DFT results

## SnIn5Au3, slab cut parallel to the (010) plane, about 14 Å thick ({110} on the underlying cubic axes), with Al for the outermost In
LDA results
density of states within about 0.2 eV of the Fermi energy: 0.403 states/eV per atom

## Na2AuSn3 in P63/mmc, W substituting for Na (6-fold site), 1 in 8
LDA results
remark: doubtful
total spin magnetic moment of the cell: 0.462 μB
maximum atom-resolved spin moment: 0.335 μB

## Mn2Ga2Se5 in P-3m1
HSE06 results
remark: not the ground state; doubtful: it includes the strain energy of another functional's geometry
E_form: -0.84 eV/atom

## PtTe5 in Cmmm, no. 65
r2SCAN results
density of states within about 0.2 eV of the Fermi energy: 0.256 states/eV per atom

## (100)-oriented NbNaK2Se4 surface in I-42m, no. 121, 12.0 Å film
HSE06 results
average nearest-neighbor distance ⟨dNN⟩: 2.707 Å
geometric slab thickness excluding atomic radii: 10.81 Å
closest atom–atom distance: 2.392 Å

## SrCa3Au6Ag2 in F222
PBEsol results
density of states within about 0.4 eV of the Fermi energy: 0.343 states/eV per atom

## PdTa2Se6 in C2/m, no. 12, Ta_Pd^0 defect, 45-atom cell
r2SCAN results
density of states within about 0.4 eV of the Fermi energy: 0.230 states/eV per atom

## ZnYAsO in R-3m, no. 166, O_i^0 defect, 32-atom cell, from the pure elements
r²SCAN+D3(BJ) results
energy of formation: -2.12 eV

## Ga2ZnSeTe3 in P1, no. 1
PET-OMat-S (machine-learned potential) results
K0: 30 GPa

## HfNbWC3 in P3m1, (11-20) surface, 9.5 Å film
PBEsol results
surface formation energy: 3.19 J/m²

## YPt2Ge in Pnma
MS-PBEl results
remark: doubtful: it includes the strain energy of another functional's geometry
E_form: -1.10 eV/atom

## Bi5Ca8S in I-4, no. 82, In_Bi defect (site 1 of 2), 1 in 10
optB88-vdW results
density of states within about 0.4 eV of the Fermi energy: 0.292 states/eV per atom

## (110)-oriented Hg2STe surface in I-42d, no. 122, 8.8 Å film
r2SCAN results
average nearest-neighbor distance ⟨dNN⟩: 2.568 Å
geometric slab thickness excluding atomic radii: 7.360 Å
closest atom–atom distance: 2.488 Å

## FeCo2Ga in Fm-3m, Ag substituting for Co, 1 in 16
LDA results
density of states within about 0.4 eV of the Fermi energy: 0.771 states/eV per atom
spin polarization ratio near the Fermi energy: -41.35 %
total spin magnetic moment of the cell: 38.97 μB
maximum atom-resolved spin moment: 2.680 μB

## (001)-oriented SnFrTe3 surface in P-1, no. 2, 7.1 Å film
HSE06 results
IP: 3.85 eV

## Ga23LiGe3 in C2, no. 5
LDA results
density of states within about 0.4 eV of the Fermi energy: 0.393 states/eV per atom

## (100)-oriented CdCsAs surface in P4/nmm, no. 129, 13.8 Å film
HSE06 results
surface formation energy: 0.34 J/m²

## ReMo3S4Se4 in Imm2, no. 44, V_Mo^0 defect (next to 3 S and 3 Se), 24-atom cell
r²SCAN+rVV10 results
mean outward relaxation of the nearest neighbours around the defect: 0.033 Å
maximum change in position of a host atom: 0.431 Å

## Co2Ag2Cu3 in Cm
HSE06 results
density of states within about 0.4 eV of the Fermi energy: 0.246 states/eV per atom

## Au2Pt2La in Immm, no. 71
HSE06 results
V/N: 20.5 Å3/atom

## ZrAg3KSe3S in R3m, no. 160
r2SCAN results
calculated density: 4.597 g cm⁻³
average nearest-neighbor distance ⟨dNN⟩: 2.574 Å
lattice parameter a: 8.772 Å
cell length c: 11.76 Å
average bond length from Se to its 5 closest atoms: 2.778 Å
average bond length from S to its 5 closest atoms: 2.627 Å

## Ti5Ba2O9 in P4/mmm, no. 123, Sr_Ba defect, 1 in 4
r²SCAN+SOC results
substitutional energy: -0.08 eV

## CuCa2O3 in Immm, no. 71, Pt_Cu defect, 20% Pt
HSE06 results
remark: doubtful: the average over energy may be far from the value at the Fermi level itself, and can even change the other way
density of states within about 0.4 eV of the Fermi energy: 0.048 states/eV per atom

## (0001)-oriented Al2Fe5 surface in R-3m, no. 166, 11.6 Å film
MEAM (force field) results
surface formation energy: 1.83 J/m²